Formula & Symmetry & System & Functional & Remark & Result \\
\hline
HfO$_2$/SiO$_2$ (IL)/Si(110) & - & Si atom (bonded to 4 O at 1.61 to 1.64 Å; 1.0 Å into the amorphous SiO2 from the SiO2/HfO2 interface nearest the channel's lower face) in a stack & HSE06 & one small model of the interface & ground-state intrinsic atomic orbital (IAO) charge on the silicon atom 1.80 e \\
In at the coincidence-site-lattice (CSL) interface of Cu(111) and trigonal Ta$_2$N(0001) with Ta termination & - & substituting at the most open Cu lattice site, areal density one solute per 0.72 nm², 13:9 cell matching, rotation angle 13.9°, Ta$_2$N in-plane strains of -1.2% and -1.2% & r2SCAN & not checked against measurements; an idealized interface, with no sites tried inside the Ta2N & dopant or impurity segregation energy, bulk Cu substitutional site as zero (negative if trapped) 0.06 eV \\
interstitial O in amorphous InGaZnO4 of low density (5.53 g/cm³) & - & at a site where it rests at charge 0 as a peroxide ion, with O bonded to Ga at 1.91 Å, Zn at 2.02 Å, and O bonded to Zn at 1.90 Å, In at 2.20 Å & HISS & a learned potential made the glass; not checked against measurements, and a related check on crystals missed; one site in one model & (2-/0) thermodynamic transition level below the conduction band edge 1.50 eV; (2-/0) thermodynamic transition level above the valence band edge 1.99 eV \\
perovskite SrTiO3 with 2 Y for Ti and 1 O vacancy in 8 formula units & - & lowest arrangement found, stress-free, space group P1, pseudocubic axes a ≤ b ≤ c & PBEsol & not checked against measurements; omits the quantum motion that keeps real SrTiO3 non-polar; includes local shifts around the defects & site-averaged Ti polar displacement δ$_a$ 0.078 Å; mean Ti polar displacement ⟨u$_b$⟩ 0.018 Å; mean Ti polar displacement ⟨u$_c$⟩ 0.082 Å \\
*SiHCl → *SiH + *Cl on t-WSi$_2$(112) (tetragonal phase, Si-terminated) & - & - & r2SCAN+rVV10//rev-vdW-DF2 & not checked against measurements & reaction energy with each species adsorbed separately -0.38 eV \\
pristine Mo(110) & - & reaction Hthd → thd* + H* (by O-H scission; Hthd = 2,2,6,6-tetramethyl-3,5-heptanedione (enol)), surface cell area 1.54 nm² & rev-vdW-DF2//r2SCAN+rVV10 & not checked against measurements & reaction energy with the products still adsorbed, referenced to the separated reactants -4.02 eV \\
TiSi2 & Fddd & free-standing 1.07 nm thick (001) film, with a the shortest axis and c the longest, 5 atomic layers, with 5.1 O atoms/nm² adsorbed in an ordered layer on the top face & r2SCAN & - & perpendicular offset Δz of O above the highest-lying atom of the film 0.80 Å; shortest O–Si adsorbate–substrate distance 1.77 Å \\
m-hafnium oxide & - & substitutional Cu on the Hf site (Cu$_\text{Hf}$), μ$_{tot}$(q = -2) = 1 μB, μ$_{tot}$(q = -3) = 0 μB & r2SCAN & this method missed its lab check & (3-/2-) thermodynamic transition level above the valence band edge 3.50 eV; (3-/2-) thermodynamic transition level below the conduction band edge 1.09 eV \\
aqueous cleavage of the Si-Si bond of SiH2(OH)-SiH2PH2 (a cluster model of phosphorus-doped silicon) by water & - & adduct-free direct route in pure H₂O, 3 explicit waters in addition to the reactants & LC-ωPBE-D3(BJ)/SMD//B3LYP-D4 & this method missed its lab check & ΔG of the reactant complex vs. separated reactants (25 °C) 15.9 kJ mol⁻¹; Gibbs energy change ΔG at 25 °C on going from the separate reactants to the first transition state (in which Si–O forms, Si–Si breaks and H is transferred) 118.5 kJ mol⁻¹; Gibbs free energy of the intermediate (bond cleaved, new group on the central atom) relative to the separated reactants at 25 °C 92.5 kJ mol⁻¹; TS2 free energy referenced to the free reactants (H-transfer step, T = 25 °C) 92.6 kJ mol⁻¹; G(product complex) − G(separated reactants) at 25 °C -78.1 kJ mol⁻¹ \\
amorphous In-Ga oxide (In:Ga = 3:1) & - & O atom (bonded to 3 In and 1 Ga at 1.83 to 2.55 Å), defect-free, quenched sample 1 & HSE06 on r2SCAN geometries & such values missed their lab check; a learned potential made the glass & ¹⁷O quadrupole coupling C_Q (eQV_zz/h) 2.15 MHz \\
TiN & Fm-3m & interstitial S, S takes a site of N and pushes that atom out, under 1 bar each of H2S and H2, if no compound forms & PBEsol on rescaled r2SCAN geometries & not checked against measurements; the small cell strains the interstitial, raising its energy & base-10 logarithm of the solid solubility of sulfur at 100 °C in atoms per matrix atom -102.2; base-10 logarithm of the solid solubility of sulfur at 400 °C in atoms per matrix atom -57.6; base-10 logarithm of the solid solubility of sulfur at 800 °C in atoms per matrix atom -36.8 \\
α-quartz silica & P3$_2$21, No. 154 & complex of H at an interstitial site and a Si vacancy defect (H$_\text{i}$–Vac$_\text{Si}$), charge +1, C1 symmetry, local vibrational mode: the highest of 3 found about its light atoms, mainly a stretch of O-H & PBEsol at r2SCAN's lattice & further local modes may be missing; may depend on the cell's size and k-points & harmonic frequency 3615 1/cm \\
the coincidence interface of tetragonal MoSi2(110) with N-terminated wurtzite AlN(000-1) & - & matched at 4:9 surface cells, rotated by 0.1°, AlN strained by -2.8% and -3.1% & RPBE & not checked against measurements; an idealized interface; a lower structure may exist & energy per unit area to cleave the MoSi$_2$ just behind its interfacial layer 2.81 J/m2 \\
the gas-phase reaction SnEtCl3 → SnHCl3 + C2H4 & - & - & transition-state theory on PBE0-D3(BJ) & not checked against measurements & common logarithm of the unimolecular rate coefficient in the high-pressure limit (s⁻¹), 200 °C -21.9; common logarithm of the unimolecular rate coefficient in the high-pressure limit (s⁻¹), 300 °C -15.8; common logarithm of the unimolecular rate coefficient in the high-pressure limit (s⁻¹), 400 °C -11.5 \\
alpha-alumina & - & complex of an O vacancy defect and substitutional C on the O site (Vac$_\text{O}$–C$_\text{O}$), charge 0, atom: C with 4 Al at 1.87 to 1.99 Å, part of the defect & PBEsol ΔSCF on r2SCAN geometries & such values missed their lab check; less sure, as charge may have moved towards the hole & C 1s binding energy minus that of carbon substituting for aluminum in charge state +1 -11.17 eV \\
cyclo[C(CC)CHCHC(CH$_2$)CHCH](ads) + O(ads) → cyclo[C(CC)CHCHC(CH)CHCH](ads) + OH(ads) on Ru(0001) & - & - & RPBE//rev-vdW-DF2 & - & E$_a$ relative to separately adsorbed reactants 1.64 eV \\
HZO & Pc, No. 7 & complex of an O vacancy defect and substitutional N on the O site (Vac$_\text{O}$–N$_\text{O}$), polar orthorhombic phase, Hf and Zr in alternate (001) planes, charge 0, spin 1/2, on the O site with 1 Hf and 2 Zr at a mean 2.11 Å and the O site with 2 Hf and 2 Zr at a mean 2.19 Å, about C1 symmetry & DD-PBE0 on HSE06 geometries & - & N↑ − N↓ summed over all Hf atoms 0.19 electrons; N↑ − N↓ summed over all N atoms 0.06 electrons; N↑ − N↓ summed over all O atoms 0.29 electrons; N↑ − N↓ summed over all Zr atoms 0.46 electrons \\
gas-phase dissociative ionization e⁻ + MoCp2H → MoCp2 + H⁺ + 2 e⁻ & - & - & ωB97M-V//ωB97X-D3(BJ) & not checked against measurements & thermodynamic threshold energy at 0 K 16.07 eV \\
disilicon dinitride oxide & Cmc2$_1$, No. 36 & Ga at an interstitial site (Ga$_\text{i}$), lowest-energy structure on the migration pathway & PBEsol & not checked against measurements & ΔV$_{rel}$ (q = +1, E$_F$ = E$_V$) 7.1 Å3; ΔV$_{rel}$ (q = +1, E$_F$ = E$_C$) 17.5 Å3 \\
2nd TS for Ga-P cleavage with OH⁻(aq) as the etching species and the Ga(OH)$_2$(H$_2$O)-PH$_2$ cluster standing in for GaP & - & 4 further explicit waters, etchant at 1 mol/L, hydrolysis; at this point: H transfer & B3LYP-D4/C-PCM & - & Ga–P(leaving group) distance 4.048 Å; unsigned wavenumber of the imaginary mode 801 1/cm \\
Gd_Zr at the 180° domain wall on (100) in polar orthorhombic ZrO$_2$ (space group Pca2_1) & - & with the tetragonal pattern reversed and the polar layers in register, charge -1, defect at (0, 0, 0) of the non-polar parent's cell, one defect per 51 Å² of wall, wall moving with oxygen crossing the cation plane & HSE06 on r2SCAN+rVV10 geometries & not checked against measurements; uncorrected for its images' field, which can attract the wall & E$_a$ for the wall step through the defect, easier direction 0.026 eV; migration barrier for the domain-wall step through the defect, harder direction 0.218 eV; highest overall energy barrier for domain-wall motion past the defect in the easier direction 0.285 eV; overall migration barrier of the domain wall past the defect in the harder direction 0.285 eV \\
saddle point for the gas-phase MoO$_2$Cl$_2$ + Al(C$_2$H$_5$)$_3$ → MoO$_2$(C$_2$H$_5$)Cl + Al(C$_2$H$_5$)$_2$Cl ligand-exchange reaction & - & singlet PES & ωB97X-D3(BJ) & - & distance between the Al and Cl atoms of the bond being made 4.30 Å; Mayer bond order of the incipient Al···Cl bond 0.00 \\
the gas-phase reaction CH3CH2SH + Si(OH)(OSiH3)3 → H2O + Si(OSiH3)3(SCH2CH3) & - & second reactant: a molecular model of a lone silanol; surface modeled: silica & ωB97X-D3(BJ) & - & entropy change from separated reactants to the transition state on the singlet potential energy surface at 298 K and 1 bar -225.6 J/(mol K); ZPE correction to the singlet barrier height measured from the isolated reactants 3.2 kJ mol⁻¹ \\
gas-phase dissociative ionization e⁻ + AlMe2(CH2tBu) → AlMe2 + CH2tBu⁺ (rearranged) + 2 e⁻ & - & - & B2GP-PLYP-D3(BJ)//ωB97X-D3(BJ) & not checked against measurements & thermodynamic threshold energy at 0 K 9.77 eV \\